CoRuCu10 in Cm by DFT (LDA) (remark: doubtful: it includes the strain energy of another functional's geometry) → mixing enthalpy with respect to Amm2 CoCu$_{5}$ and Amm2 RuCu$_{5}$ 15.88 meV per atom